Simulation summary

DFT-PBEsol gives tetragonal SnGe5 (I-4m2, No. 119) a formation enthalpy of 0.0 eV/atom.